Calculated properties

- La3Hg2 (I4/mmm): HSE mean density of states in a window of roughly ±0.2 eV centred on EF 1.078 states/eV per atom
- Sn3CGe2 (I-4m2): r²SCAN mean density of states in a window of roughly ±0.2 eV centred on EF 0.101 states/eV per atom